Calculated properties

Ti₃Pt₅Ag₄ in Cm; EAM (force field); vt (polycrystal) 1.691 km s⁻¹; θD from the mean sound velocity 225.6 K
HgIn₂PbI₂Cl₂ in Cm; PET-OMat-S+D3(BJ) (machine-learned potential); vt (polycrystal) 1.067 km s⁻¹; θD from the mean sound velocity 110.2 K
TaTi3P4 in C2; PET-OMat-S (machine-learned potential); vt (polycrystal) 3.614 km s⁻¹; θD from the mean sound velocity 479.0 K
MoIr₄Rh₂Ga in P4/mmm; HSE06; vt (polycrystal) 3.311 km s⁻¹; θD from the mean sound velocity 455.0 K